RuGe(110) surface (Pm-3m), film thickness 8.6 Å
functional: PBE
electron work function: 4.76 eV

TiPS3 (R-3), nanosheet, 3-layer
functional: optB86b-vdW
electron work function: 4.38 eV

MgCdZn2O4(010) surface (Amm2), film thickness 11.8 Å
functional: r2SCAN+rVV10
electron work function: 5.47 eV

Ir2Cu(101) surface (I4/mcm), film thickness 7.1 Å
functional: PBEsol
electron work function: 4.80 eV